DFT results

alpha-quartz GeO<sub>2</sub> (P3<sub>1</sub>21), point defect Hf<sub>Ge</sub>, charge +1, spin 1/2, about C1 symmetry, nucleus: Ge with 4 O at 1.73 to 1.76 Å, 3.59 Å from the atom with the most spin by DD-PBE0 on HSE06 geometries -> quadrupole coupling eQVzz/h of ⁷³Ge -18.7 MHz, net spin on the atom (in its Voronoi cell) -0.001 electrons